Simulation summary

## 2H-MoS2 (P63/mmc), Re_Mo–N_S pair, 2H polytype, at the measured lattice, charge 0, Cs symmetry
HSE06 hybrid DFT results
length of the defect's N-Re bond: 2.010 Å